Computed values

When hexagonal VBC (P-6m2) is calculated with r2SCAN, the DOS within ~0.2 eV of EF is 0.526 states/eV per atom and the Fermi-surface average of vF is 4.071 10⁵ m/s.
When monoclinic HfMoW2Si5 (Cm) is calculated with AM05, the DOS within ~0.2 eV of EF is 0.072 states/eV per atom.
We ran revPBE on monoclinic Ni2Pd3VSiGe2 (Pm) (+2.4% biaxial (001) strain at constant perpendicular cell length) and found that its DOS within ~0.2 eV of EF is 0.660 states/eV per atom, its DOS spin polarization near EF is -7.52 % and its largest local magnetic moment (spin contribution) is 1.544 Bohr magnetons.
We ran SCAN on monoclinic Pt6Mo2W (C2/m) (-2.4% uniaxial strain parallel to [001]) and found that its DOS within ~0.2 eV of EF is 0.524 states/eV per atom.